Formula & Case & Functional & Remark & Core-level Ir 4f7/2 binding energy (from the Fermi level, calibrated to one measured line) [eV] & Core-level Ir 4f7/2 binding-energy shift (relative to the substrate's own line) [eV] & Initial-state part of the Ir 4f7/2 shift (relative to the substrate's own line) [eV] & Final-state (screening) part of the Ir 4f7/2 shift (relative to the substrate's own line) [eV] \\
\hline
clean Ir(111) surface & surface Ir atom (bonded to 9 Ir, and to I of the adsorbate; level with the adsorbate-free surface's top heavy atom; one of 6 alike) beside reacted HfI4 (split into HfI3 (on Ir) and I (on Ir)), adsorbed at an areal density of 0.98/nm² & r²SCAN ΔSCF on r²SCAN+rVV10 geometries & its lab check passed, but had no case like this; other products may be lower & 60.50 & -0.31 & -0.34 & 0.03 \\